First-principles data

According to r²SCAN+rVV10 shifted to the HSE06 gap, Na2GeSe3 in P21/c has a refractive index along c* at a wavelength of 589 nm of 2.42, a refractive index along the b axis at 589 nm of 2.47 and an a-axis refractive index at 589 nm of 2.50.